Ti2Pt9Sn (space group P4/mmm, No. 123) by DFT-r2SCAN => σ_abs/V for a small spherical nanoparticle in water at λ = 400–700 nm 7.0 μm²/μm³, σ_abs/V for a small spherical nanoparticle in water at λ = 700–1350 nm 2.8 μm²/μm³
SrAu10Ge2 (space group Fmmm, No. 69) by DFT-r2SCAN => σ_abs/V for a small spherical nanoparticle in water at λ = 400–700 nm 20 μm²/μm³, σ_abs/V for a small spherical nanoparticle in water at λ = 700–1350 nm 3.3 μm²/μm³